r2SCAN+rVV10 predicts that Cd3MgTe4 (P-43m, #215) has a bulk modulus of 42 GPa. HSE predicts that HfNa5P3 (P21/c, #14) has a volume of 23 Å³/atom. r²SCAN gives In5V3Sr (P4/nmm, #129) a volume of 25 Å³/atom. r²SCAN predicts that Cs3CI2 (R-3c) has a volume of 51 Å³/atom. r2SCAN+rVV10 predicts that Ba2AuBi (Fm-3m) has a shear modulus of 17 GPa and a Young's modulus of 45 GPa. r2SCAN+U predicts that MgMo3O6 (C2) has a net moment of 0.2 μB/atom. r2SCAN+U gives Mo5AlO9 (P-3, #147) a theoretical band gap of 3.1 eV. GGA-PBEsol predicts that Sn3NiCo3TiZr2 (P3m1, #156) (remark: the magnetic order is undecided) has a net moment of 0.1 μB/atom. r²SCAN predicts that WRu3O8 (Immm, #71) has a shear modulus of 94.5 GPa and a Young's modulus of 253 GPa. HSE06 under pressure (with r2SCAN's cells and pressures) gives CuCaAs (P63/mmc, #194) a least direct HSE06 gap's slope with the logarithm of the volume of -5.32 eV. r2SCAN+rVV10 predicts that SnCr2Se5 (P-1, #2) has a net moment of 0.0 μB/atom. r2SCAN+rVV10 gives VMn2Te5 (C2/c, #15) a net moment of 1.4 μB/atom. r2SCAN+rVV10 gives InSe (R-3) an energy of formation of -0.6 eV/atom. As measured, InSe (phase not stated) has a formation enthalpy of -118 kJ/mol (powder, 298.15 K, uncertainty 13 kJ/mol, auxiliary data not documented, oxygen combustion calorimetry). r2SCAN+rVV10 predicts that Ir2Si3Te3 (R-3) has a volume of 22 Å³/atom. r2SCAN+rVV10 predicts that the Mn2Cr2Mo(116) surface (I4/mmm, #139) has a surface energy of 2.7 J/m2. r²SCAN predicts that NiBa2Ge2P5 (P-1, #2) has an energy of formation of -0.6 eV/atom.